Simulation summary

At the r²SCAN level, MgSiAsP (I212121) shows an average on-site force constant of Mg of 96 N/m, an average on-site force constant of Si of 225 N/m, an average on-site force constant of As of 173 N/m and an average on-site force constant of P of 179 N/m.
According to r²SCAN, NaNbS6 (Cc) has a second-order elastic constant C46 of -3.2 GPa.
According to r2SCAN + spin-orbit coupling, K2P3 (Fmmm) (remark: The undoped crystal's own electrons and holes change the coefficient by 10 μV/K or more up to 10¹⁸ per cm³ at 900 K, and the second set's often at heavier doping and lower temperature too. Those values hang on the gap, and on giving electrons and holes the same relaxation time. r2SCAN usually makes a gap too narrow. HSE06 gives these bands a gap of 1.28 eV) has an undoped a-axis Seebeck coefficient at 600 K of 220 uV/K, an undoped a-axis Seebeck coefficient at 900 K of 119 uV/K, an intrinsic b-axis thermopower at 600 K of 506 uV/K, an intrinsic b-axis thermopower at 900 K of 417 uV/K, an intrinsic Scc(600 K) of -747 uV/K and an intrinsic Scc(900 K) of -551 uV/K.
According to r2SCAN+rVV10 and r2SCAN, AgCu2TaSe4 (P-42m) has an average longitudinal optical (LO) phonon energy of 25 meV.
At the HSE06 + spin-orbit coupling level, p-type conduction in BaGeTeO6 (P312) shows a Seebeck coefficient (1e+18 cm⁻³ doping, 900 K) of 872 uV/K, a Seebeck coefficient (1e+19 cm⁻³ doping, 900 K) of 674 uV/K, a Seebeck coefficient (1e+20 cm⁻³ doping, 900 K) of 476 uV/K and a Seebeck coefficient (1e+21 cm⁻³ doping, 900 K) of 278 uV/K.
At the r²SCAN level, Zn7P10 (Fdd2) shows a maximum thickness-shear electromechanical coupling coefficient k² of 1.4 %, a maximum effective transverse piezoelectric stress constant of a clamped thin film of 0.40 C/m² and a highest piezoelectric harvester figure of merit of 1.0 GPa.
According to r2SCAN+U and HSE06, Co3MnS4 (P-43m) has a vibrational frequency with the highest IR intensity of 284 cm⁻¹, an IR intensity of the most intense mode of 1213 km/mol, an IR intensity summed over all modes of 1496 km/mol and a largest ωLO among the polar modes of 360 cm⁻¹.
According to HSE06, TaNbO5 (Pnma) has an ε_inf of 3.74, an optical refractive index of 1.93, a double refraction of 0.036, a normal-incidence reflectance below the band gap of 0.101 and an electronic polarizability αe of 14.3 Å³ per formula unit.